Computed values

bixbyite indium oxide (space group Ia-3), gallium atom occupying an indium lattice site, charge +1, spin 1/2, on the In site with 6 O at a mean 2.18 Å, about C1 symmetry, nucleus: In with 6 O at 2.12 to 2.32 Å, 4.85 Å from the atom with the most spin by DD-PBE0 on HSE06 geometries => quadrupolar coupling constant C_Q of ¹¹⁵In -101 MHz, Voronoi spin population of the atom -0.001 electrons
InGaZnO4 (space group P2/m), Sn on In's site next to a vacancy of In, Ga and Zn ordered in rows, charge -1, spin 1/2, on the In site with 6 O at a mean 2.19 Å and the In site with 6 O at a mean 2.19 Å, about C1 symmetry, nucleus: In with 6 O at 2.13 to 2.22 Å, 5.06 Å from the atom with the most spin by PBEsol on HSE06 geometries => quadrupolar coupling constant C_Q of ¹¹⁵In 145 MHz, Voronoi spin population of the atom 0.000 electrons